Calculated properties

formula; symmetry; system; method; result; lab value
rhombohedral GdPb3; R-3m; -; HISS; magnetic moment per atom 1.81 μB per atom; -
YScCTe; P-6m2; on the lattice of YScCSe; HISS; mean density of states in a window of roughly ±0.2 eV centred on E_F 0.079 states/eV per atom; -
tetragonal SrMoO4; -; -0.75% isotropic strain within the (001) plane; DFT-PBEsol; static ε_r 9.9; unstrained SrMoO4 (I41/a): static permittivity 9.49 (ceramic, microwave frequency)
rhombohedral MgZrN2; R-3m; -2% isotropic strain within the (0001) plane; LC-ωPBE; calculated minimum direct band gap 8.073 eV; -